Calculated properties

[DFT-r2SCAN] In₆AlSb₂As₅ (#8): ΔEf = -0.35 eV atom⁻¹
[PET-MAD-S 1.6 (machine-learned potential)] BaCdF₄ (barium cadmium fluoride) (#123): ΔEf = -3.29 eV atom⁻¹
[DFT-r2SCAN] TiRuO₃ (titanium ruthenium oxide) (#161): ΔEf = -2.27 eV atom⁻¹
[SevenNet-0+D3(BJ) (machine-learned potential)] lithium tetrabromogallate (#65): ΔEf = -1.21 eV atom⁻¹